Calculated properties

crystal & case & theory & remark & O 1s core-level shift (CLS) from the mean O binding energy in the pristine film [eV] \\
\hline
reduced-density amorphous InGaZnO$_{4}$ (ρ = 4.75 g cm⁻³) & O atom (neighbours Zn at 2.05 Å (which has 4 O), In at 2.17 Å (5 O), In at 2.19 Å (3 O), In at 2.30 Å (6 O); 2.94 Å from the defect) at an O vacancy (charge 0; the missing O was bonded to 2 In and 1 Zn; nearest metals In at 1.8 Å, Zn at 2.2 Å, In at 2.5 Å, Ga at 3.3 Å and In at 3.6 Å) & r2SCAN ΔSCF & not checked against measurements; a learned potential made the glass; includes a lasting rearrangement of the glass & 0.13 \\